Calculated properties

Compound & System & Method & Remark & Result \\
\hline
freestanding (001)-oriented tetragonal HfO$_{2}$ (P42/nmc) thin film with a thickness of 6 cation layers & indexed on a 3.6 × 3.6 × 5.2 Å cell, with 2 H2O taken up on each face per 25 Å² cell & r²SCAN+rVV10 & not checked against measurements; the film left that phase as it relaxed, and what it became depends on the search; sensitive to the arrangement of H & distance between cation planes 1 and 2, counting from the side with the higher vacuum potential 2.659 Å; distance between cation planes 2 and 3, counting from the side with the higher vacuum potential 2.652 Å; distance between cation planes 3 and 4, counting from the side with the higher vacuum potential 2.651 Å; distance between cation planes 4 and 5, counting from the side with the higher vacuum potential 2.652 Å; distance between cation planes 5 and 6, counting from the side with the higher vacuum potential 2.658 Å \\
a free-standing (011) film of 8 cation layers cut from polar orthorhombic (Pca21) ZrO2 & polar axis c, with 2 × (F⁻ added on the positive face and O replaced by F on the negative face) per 38 Å² cell & r²SCAN+rVV10 & not checked against measurements; it may have no barrier to the lower form; only metastable & interlayer spacing between cation layers 1 and 2 (numbered from the positively polarized surface) 1.546 Å; interlayer spacing between cation layers 2 and 3 (numbered from the positively polarized surface) 1.840 Å; interlayer spacing between cation layers 3 and 4 (numbered from the positively polarized surface) 1.707 Å; interlayer spacing between cation layers 4 and 5 (numbered from the positively polarized surface) 1.728 Å; interlayer spacing between cation layers 5 and 6 (numbered from the positively polarized surface) 1.731 Å; interlayer spacing between cation layers 6 and 7 (numbered from the positively polarized surface) 1.814 Å \\